- K2CO3 [P6_3/mmc, hexagonal]: rSCAN theoretical band gap 4.04 eV
- rutile TiO2 [P42/mnm]: PBE0 theoretical band gap 4.08 eV [expt.: band gap 3.0 eV (rutile)]
- CrSi2 [P6422], -2.25% biaxial strain in the (0001) plane, other dimensions held: GW (G0W0@PBE) theoretical band gap 0.52 eV [expt.: unstrained CrSi2 (P6222): band gap 0.3 eV (approximate)]
- CaCu3Sn4O12 [Im-3, cubic], at the lattice parameters of CaCu3Ru4O12: DFT (PBEsol) theoretical band gap 0.82 eV
- Zr2AgC [P6_3/mmc, hexagonal], -1% (0001) biaxial strain: DFT (PBEsol) theoretical band gap 0.00 eV
- AlGa2P3 [P3m1, trigonal]: DFT (PBEsol) theoretical band gap 1.45 eV
- CdS [P63mc]: HSE06@PBE theoretical band gap 1.94 eV [expt.: CdS (wurtzite, zincblende): band gap 2.42 eV (300 K, direct)]
- Pb2ZrSnO6 [P4mm, tetragonal], -0.5% (110) biaxial strain: DFT (PBEsol) theoretical band gap 2.31 eV
- CoSb3 [Im-3, cubic]: r2SCAN meta-GGA theoretical band gap 0.43 eV [expt.: band gap 0.2 eV (skutterudite, approximate value)]
- Pb2InVO6 [Pmm2]: DFT-LDA theoretical band gap 1.10 eV
- MnTe [R-3m, rhombohedral]: DFT-LDA theoretical band gap 0.00 eV [expt.: MnTe (NiAs type, P63/mmc): optical gap 1.3 eV (bulk, p-d transition)]
- HfSiSe [P4/nmm, tetragonal], at the lattice parameters of HfSiTe: LDA (VWN) theoretical band gap 0.00 eV